[r²SCAN-D4//PBE0-D3(BJ)] gas-phase reaction [La(SH)3]2 → 2 La(SH)3 (remark: not checked against measurements): dissociation enthalpy (T = 298 K) = 253.7 kJ mol⁻¹
[LAK with a full core hole on r²SCAN geometries] low-density amorphous InGaZnO4 (4.75 g/cm³), O atom (of a hydroxyl; neighbours In at 2.12 Å (which has 5 O), In at 2.40 Å (5 O); H at 0.979 Å; 0.98 Å from the defect) at interstitial H (charge +1; as a hydroxyl; nearest metals In at 2.6 Å, In at 2.6 Å, In at 3.0 Å, Ga at 3.0 Å and Zn at 3.3 Å), 1 eV broadening, energy scale calibrated to ZnO's measured peak (remark: not checked against measurements; a learned potential made the glass): O K-edge absorption intensity at the top of peak 1 of 2 (as a cross section) = 1.22 Mb, oxygen K-edge photoabsorption cross section at peak 2 of 2 = 0.91 Mb